Simulation summary

compound & space group & system & theory & remark & energy of formation [eV] \\
\hline
lanthanum platinum copper silicide (La$_2$Pt$_4$CuSi$_3$) & C222, orthorhombic & neutral La vacancy defect, 40-atom supercell, referenced to the pure elements & vdW-DF3-opt1 & doubtful: it includes the strain energy of another functional's geometry & 4.77 \\
Ba$_2$Sr$_2$Pd intermetallic & P4/mmm, tetragonal & neutral interstitial Ar, 30-atom supercell, referenced to the pure elements & HSE06 hybrid DFT & doubtful: it includes the strain energy of another functional's geometry & 1.40 \\
cadmium tin selenide (CdSn$_4$Se$_5$) & I4, tetragonal & neutral antisite Cd on the Se sublattice (next to 2 Cd and 4 Sn), 30-atom supercell, referenced to the pure elements & DFT (PBEsol) & - & 1.90 \\
Sc5CuS8 & F-43m & neutral He interstitial, 28-atom cell, from the pure elements & r2SCAN meta-GGA & - & 0.50 \\
GeFCl & P1, triclinic & neutral Cl vacancy defect (2-fold site), 36-atom supercell, referenced to the pure elements & DFT-LDA & doubtful: it includes the strain energy of another functional's geometry & 3.58 \\
thallium technetium chloride (Tl$_2$TcCl$_6$) & Fm$\bar{3}$m, cubic & neutral antisite Tl on the Tc sublattice, 36-atom supercell, referenced to the pure elements & MACE-MPA-0 (machine-learned potential) & - & 1.07 \\
ZrSHCl & R3m & neutral Cl-on-S antisite, 28-atom cell, from the pure elements & PET-OMat-S (machine-learned potential) & doubtful: it includes the strain energy of another functional's geometry & -0.66 \\
Y$_5$ScCu$_4$ intermetallic & P4/mmm, tetragonal & neutral Cu vacancy defect (site 1 of 2), 40-atom supercell, referenced to the pure elements & r2SCAN meta-GGA & - & 1.09 \\
Ba5Ga5Si & P-6m2 & neutral Ga vacancy (4-fold site), 33-atom cell, from the pure elements & r²SCAN+SOC & doubtful: it includes the strain energy of another functional's geometry & 1.57 \\
CsRbAg$_2$HfSe$_4$ & P2, monoclinic & neutral Rb vacancy defect, 36-atom supercell, referenced to the pure elements & HSE06 hybrid DFT & doubtful: it includes the strain energy of another functional's geometry & 3.35 \\
calcium nickel oxide (CaNi$_3$O$_4$) & Pm$\bar{3}$n, cubic & neutral Ni vacancy defect, 32-atom supercell, referenced to the pure elements & optB88-vdW & doubtful: it includes the strain energy of another functional's geometry & 2.02 \\
GaAl$_6$P$_2$As$_5$ & R3m, rhombohedral & neutral As vacancy defect (site 3 of 5), 42-atom supercell, referenced to the pure elements & r2SCAN meta-GGA & - & 4.44 \\
Ba$_6$NO$_3$F$_2$ & C2/m, monoclinic & neutral Ba vacancy defect (site 2 of 2), 36-atom supercell, referenced to the pure elements & HSE06 hybrid DFT & doubtful: it includes the strain energy of another functional's geometry & 0.09 \\
CaYZn$_4$ intermetallic & Immm, orthorhombic & neutral Ca vacancy defect, 24-atom supercell, referenced to the pure elements & DFT (PBEsol) & - & 2.65 \\
Hg$_2$Zn$_3$S$_4$Se & I$\bar{4}$m2, tetragonal & neutral antisite Zn on the Hg sublattice, 30-atom supercell, referenced to the pure elements & DFT (PBEsol) & - & -1.22 \\
In4GaAl2As7 & R3m & neutral As vacancy (site 2 of 7), 42-atom cell, from the pure elements & DFT-LDA & doubtful: it includes the strain energy of another functional's geometry & 2.99 \\